Computed values

crystal  symmetry  system  functional  remark  result
tetragonal Ti2Au2AlGa  P-4m2  -  MS1  -  hole mass (harmonic mean over directions) 1.349 m_e
MoMnBr5  C2/c  -  r2SCAN  doubtful  hole mass (harmonic mean over directions) 2.001 m_e
monoclinic SeOI2  P2_1/c  at 1 GPa  rev-vdW-DF2  -  hole mass (harmonic mean over directions) 1.210 m_e
trigonal Mg2Hg3ZnS6  P3m1  -  mBJ  -  hole mass (harmonic mean over directions) 0.568 m_e
monoclinic Al3BNP3  Cm  -  rSCAN  -  hole mass (harmonic mean over directions) 0.362 m_e
tetragonal AgNaIn2S4  I-42m  -  PBEsol  doubtful  hole mass (harmonic mean over directions) 0.492 m_e
monoclinic I2Br  C2  +1% uniaxial strain along [100], other dimensions held  GLLB-SC  doubtful  hole mass (harmonic mean over directions) 1.037 m_e
PbSb2O6  P-31m  -4.5% biaxial strain in the (0001) plane  LAK  -  hole mass (harmonic mean over directions) 0.640 m_e; energy relative to the unstrained cell 59.13 meV/atom; mean in-plane stress, positive in tension -14.00 GPa